DFT results

[PBE] Be2(SO4)F2 (space group C2, no. 5): heat of formation = -2.28 eV atom⁻¹
[HSE06] NiMnS2 (space group P-3m1): max. atomic moment = 4.37 Bohr magnetons, saturation magnetic polarisation Js = 0.55 T, FM stabilisation energy against the most favourable competing order = 64 meV per magnetic atom
[rev-vdW-DF2] TaTeSe (space group P63mc): theoretical density = 8.70 g/cm³, decomposition energy ΔEd (compound minus competing phases) = 34 meV per atom, density of states at the Fermi level = 0.99 per eV per atom
[r²SCAN+U] CoMnF6 (space group P312, no. 149): theoretical density = 4.22 g/cm³, decomposition energy ΔEd (compound minus competing phases) = 19 meV per atom